First-principles data

molybdenum (space group No. 229), random distribution of Sn on the Mo sublattice, c = 3.0/100 per lattice site by DFT (PBEsol) → typical distance from Sn to the nearest Sn 5.31 Å, typical distance from Sn to the nearest Mo 2.77 Å, typical distance from Mo to the nearest Mo 2.68 Å